Calculations on monoclinic La1 O7 Sc1 Si2 (C2, No. 5) with GGA-PBEsol yield an average electron effective mass of 2.07 m0.
Calculations on cubic lead(II) zirconate (Pm-3m, No. 221) with TPSS yield an average electron effective mass of 0.27 m0.
Calculations on orthorhombic Cd1 Li1 O4 P1 (Pnma, No. 62) (uniaxial ε_[100] = -2.25%, ε⊥ = 0) with GGA-PBEsol yield an average electron effective mass of 0.44 m0.
Calculations on tetragonal Al2 Ga1 In1 N4 (P-42m, No. 111) (+4.5% shear deformation between [110] and [001]) with r2SCAN+D3(BJ) yield an average electron effective mass of 0.23 m0.
Calculations on rhombohedral Al2 Ga1 In1 O6 (R3, No. 146) with r²SCAN yield an average electron effective mass of 0.32 m0.
Calculations on tetragonal tungstia (WO3) (P-421m, No. 113) ((001) plane strained biaxially by +1%) with GGA-PBE (remark: doubtful) yield an average electron effective mass of 0.42 m0. Experiment gives unstrained WO3 (P21/c) an electron mass of 0.9 m_e (298 K, approximate value).
With optB88-vdW, we obtain for orthorhombic O6 Si2 Zr1 (C222, No. 21) (uniaxial ε_[100] = +2%, ε⊥ = 0) an average electron effective mass of 0.63 m0.
Calculations on InGaS3 (Cm) with LDA yield an average electron effective mass of 0.17 m0.
Calculations on trigonal Cd3 Se4 Zn1 (P3m1, No. 156) (+3% strain applied along the [11-20] axis) with GGA-PBEsol yield an average electron effective mass of 0.06 m0.
Calculations on trigonal titanium orthosilicate (TiSiO4) (P-3m1, No. 164) (at 6 GPa) with GGA-PBE yield an average electron effective mass of 1.25 m0.
With revPBE, we obtain for rhombohedral Mg1 Pb1 S1 Se1 (R3m, No. 160) an average electron effective mass of 0.30 m0.
With PBE+D3(BJ), we obtain for monoclinic In8 S1 Se6 Te1 (Cm, No. 8) an average electron effective mass of 0.07 m0.
With MS2, we obtain for rhombohedral Cd1 Cs2 O6 Se2 (R-3m, No. 166) an average electron effective mass of 0.67 m0.
Calculations on trigonal Al2 As1 Sb1 (P3m1, No. 156) (-1% strain applied along the [0001] axis) with r²SCAN yield an average electron effective mass of 0.13 m0.
With GGA-PBE, we obtain for KCO2 (Pbam) (+4.5% shear strain between [010] and [001]) an average electron effective mass of 1.49 m0.
With rev-vdW-DF2, we obtain for a two-dimensional (2D) nanosheet of Cd1 O2 Pb1 (-2% equibiaxial in-plane strain) an average electron effective mass of 0.95 m0.